Computed values

Cd4SSe2Te (Pm), +1.5% uniaxial strain along [010], other dimensions held by PBE => energy relative to the unstrained cell 0.990 meV/atom, uniaxial stress, positive in tension 0.935 GPa
Co2Ni3Si10 (I4/mmm), -3% (001) biaxial strain by PBEsol => lattice constant a 3.666 Å, lattice constant c 27.68 Å, density 5.132 g/cm³, mean distance to the nearest neighbour 2.274 Å, shortest distance from Co to its first shell of neighbours 2.252 Å, longest distance from Co to its first shell of neighbours 2.305 Å
Bi3CuHfTi (Pmm2) by LDA => energy of formation -0.05 eV/atom
Bi4SnTe7 (P-3m1), +3.6% (0001) biaxial strain by GFN1-xTB (tight binding) => energy relative to the unstrained cell 12.29 meV/atom, mean in-plane stress, positive in tension 1.889 GPa